Calculated properties

| crystal | space group | system | method | result | experiment |
|---|---|---|---|---|---|
| yuanjiangite (AuSn) | - | - | GGA-PBE | lattice constant a 4.408 Å; lattice constant c 5.655 Å; density 11.02 g/cm³; mean distance to the nearest neighbour 2.869 Å | a = 4.323, c = 5.523 Å (NiAs (B8) type, powder, X-ray diffraction), density = 11.74 g/cm³ (δ, NiAs type) |
| FeCoPd | I4mm | - | DFT-LDA | density of states within about 0.2 eV of the Fermi level 0.922 states/eV per atom; mean Fermi velocity 2.786 10⁵ m/s; spin polarisation near the Fermi level -67.57 %; largest spin moment on one atom 2.795 μB | - |
| V5CN4 | R-3m | +2% biaxial strain in the (11-20) plane, other dimensions held | GGA-PBEsol | density of states within about 0.2 eV of the Fermi level 0.770 states/eV per atom; energy relative to the unstrained cell 16.21 meV/atom; mean in-plane stress, positive in tension 14.40 GPa | - |
| VMoS2Se2 | P3m1 | - | DFT-LDA | net moment 0.10 μB per atom | - |
| InGaCdO4 | R3m | - | GGA-PBE | lowest optical phonon at the zone centre (negative if imaginary) 65.10 cm⁻¹ | - |
| Zn2SSe | P3m1 | - | LAK | calculated band gap 2.51 eV | - |
| Pb2ZrTiO6 | Amm2 | - | PW91 | energy of formation -2.50 eV per atom | - |
| Sc6Ni7Tl8Ga8 | Fm-3m | - | GGA-PBE | net moment 0.00 μB per atom | - |